DFT results

formula, symmetry, case, functional, result
YbCd₂P₂, P3̄m1, "U: 7, valence: 2", "r2SCAN+U, with Yb²⁺ and U = 7 eV", uppermost filled 4f level position calculated with r2SCAN + Hubbard U -1.3 eV
CsEuZnO3, Cmcm, "U: 5, valence: 3", "r2SCAN+U, with Eu³⁺ and U = 5 eV", uppermost filled 4f level position calculated with r2SCAN + Hubbard U -3.6 eV; bottom of the unoccupied 4f states (r2SCAN+U) 2.2 eV
Pr₁₀Si₆O₂₀(CN₂)N₄, P1, "U: 5, valence: 3", "r2SCAN+U, with Pr³⁺ and U = 5 eV", uppermost filled 4f level position calculated with r2SCAN + Hubbard U -2.6 eV; bottom of the unoccupied 4f states (r2SCAN+U) 2.9 eV
EuMg2H6, P4/mmm, "U: 5, valence: 2", "r2SCAN+U, with Eu²⁺ and U = 5 eV", uppermost filled 4f level position calculated with r2SCAN + Hubbard U 0.6 eV; bottom of the unoccupied 4f states (r2SCAN+U) 10.8 eV